crystal & case & method & remark & result \\
\hline
the reaction acac* + CH3OH* → Hacac* + CH3O* on Mo(111) & Hacac: acetylacetone (enol), acac: acetylacetonate & rev-vdW-DF2 & not checked against measurements & reaction energy with each species adsorbed separately -0.02 eV \\
reaction Ti(CH3NCH2)(N(CH3)2)* → Ti(N(CH3)2)* + CH3NCH2* on Al-terminated γ-TiAl(110) & - & RPBE//rev-vdW-DF2 & this method puts whole depositions too far uphill & reaction energy with each species adsorbed separately 1.35 eV \\
amorphous SiO$_{2}$ surface bearing 4.1 OH groups per nm² & reaction O-H* + HfCp(NMe2)3 → O-Hf(C5H5)(NMe2)2* + HNMe2 (HfCp(NMe2)3 = (cyclopentadienyl)tris(dimethylamido)hafnium) at a full inhibitor layer of butyl(dimethylamino)dimethylsilane (bound by SiMe2(nBu)(NMe2) + H* → SiC6H15* + C2H7N; 2.1 per nm²), less one molecule per cell,, surface cell area 1.45 nm² & r2SCAN+rVV10 & not checked against measurements; one patch of a glass that a learned potential made; the slab has a lower form & ΔE$_{r}$ for forming the adsorbed products from the non-interacting reactants -2.05 eV; reaction energy between isolated reactants and isolated products -1.47 eV \\
amorphous HfO$_{2}$ surface bearing 6.7 OH groups per nm² & reaction [C6H5N]H* + HfCp(NMe2)3 → [C6H5N]Hf(C5H5)(NMe2)2* + HNMe2 (HfCp(NMe2)3 = (cyclopentadienyl)tris(dimethylamido)hafnium) at a full inhibitor layer of aniline (bound by aniline + OH* → C6H6N* + H2O; 4.2 per nm²), less one molecule per cell,, surface cell area 1.19 nm² & ωB97M-V//r2SCAN+rVV10 & not checked against measurements; one patch of a glass that a learned potential made; the separated products may be too high & reaction energy between isolated reactants and isolated products -0.23 eV \\
decomposition of surface-bound CH$_{3}$CH(CH$_{3}$)CH$_{3}$ to CH$_{3}$C(CH$_{3}$)CH$_{3}$* and H* on Ru/Si-terminated CsCl-type RuSi (110) & - & RPBE//rev-vdW-DF2 & not checked against measurements & reaction energy with each species adsorbed separately 0.93 eV \\
the reaction H2* → 2 H* on Ru(10-15) precovered with 2.4 (EtCp) per nm² & 1.69 nm² cell & rev-vdW-DF2 & not checked against measurements; it may split as it lands & reaction energy with each species adsorbed separately -0.76 eV \\
*HN(CH$_{3}$)$_{2}$ → *N(CH$_{3}$)$_{2}$ + *H on C54-TiSi$_{2}$(111) (Si-terminated) & - & rev-vdW-DF2 & not checked against measurements & reaction energy with each species adsorbed separately -0.22 eV \\
F atom transfer from adsorbed SiHF$_{3}$ to the Si-terminated Mo$_{3}$Si(110) surface, leaving SiHF$_{2}$* & - & RPBE//rev-vdW-DF2 & not checked against measurements & reaction energy with each species adsorbed separately -0.13 eV \\
clean (111) surface of copper & reaction benzotriazole → C6H4N3* + H* (by N-H scission), surface cell area 0.88 nm² & optB88-vdW//r2SCAN+rVV10 & not checked against measurements & ΔE$_{r}$ for forming the adsorbed products from the non-interacting reactants -0.95 eV \\
HF(a) + O(a) → OH(a) + F(a) on Ir(211) & - & RPBE//rev-vdW-DF2 & not checked against measurements & reaction energy with each species adsorbed separately -0.45 eV \\
amorphous Si$_{3}$N$_{4}$ terminated with 4.3 F atoms and 4.3 NH groups per nm² & etch step (*N)SiF3 + FNO(g) → *N(NO) + SiF4(g) (FNO breaking the last Si-N back bond; once the site has reacted with 2 HF), Si site with initial Si-F bond lengths of 1.57, 1.58 and 1.58 Å and Si-N of 1.67 Å, cleavage of the 1.67 Å bond, 1.16 nm² surface cell & HSE06-D3(BJ)//r2SCAN+rVV10 & not checked against measurements; its edge-sharing tetrahedra may be unusually reactive; one patch of a glass that a learned potential made; one site of one small amorphous model; the surface is metastable, as it has a lower form & ΔE$_{rxn}$ with reactants and products at infinite separation -0.81 eV; reaction energy from separated reactants to adsorbed products -1.27 eV; E$_{des}$ of the gaseous product 0.45 eV \\
reaction MoO2Cl2* + SiH3* → MoO2Cl* + SiH3Cl* on Mo/Si-terminated tetragonal MoSi2(110) & - & RPBE//rev-vdW-DF2 & this method puts whole depositions too far uphill & reaction energy with each species adsorbed separately 0.10 eV \\